Calculated properties

Calculations on thermal ALD of NiSi on Ni/Si-terminated NiSi(010) (axes b < a < c) from NiCp(NO), then SiCl4, then H2 (doses: 10 Pa for 2 s then 100 Pa for 10 s then 100 Pa for 10 s, with 5 s purges) with a mean-field microkinetic model on RPBE//rev-vdW-DF2 (worse than guessing on published processes) (remark: this model missed its lab check; growth from the precursor alone may be false; the model has no sink for the precursor's carbon, so any that stays limits growth; saturation is unsure, as dense layers rebuild the surface; no growth of NiSi, with solid Si3N4 favoured; that may be false, as this functional puts deposition too far uphill) yield a net Ni GPC at 100 °C of 0.00 atoms/nm² and a net Si GPC at 100 °C of 0.00 atoms/nm².
With a mean-field microkinetic model on RPBE//rev-vdW-DF2 (worse than guessing on published processes), we obtain for thermal ALD of Ni on Ni(111) from Ni(tmeda)Cl2, then HI, then H2 (doses: 10 Pa for 2 s then 100 Pa for 10 s then 100 Pa for 10 s, with 5 s purges, tmeda: tetramethylethylenediamine) (remark: this model missed its lab check; the model has no sink for the precursor's carbon, so any that stays limits growth; the precursor may be bound too weakly, as this method favours another spin; no growth of Ni; that may be false, as this functional puts deposition too far uphill) a net Ni GPC at 100 °C of 0.00 atoms/nm².